First-principles data

According to r²SCAN, the (110) orthorhombic La₁₁BiGa₂₀O₄₈ surface (F222) has a surface energy of 1.77 J/m².
At the r²SCAN level, the (10-10) surface of Co3GaSn2 (P6/mmm) shows a WF of 4.50 eV.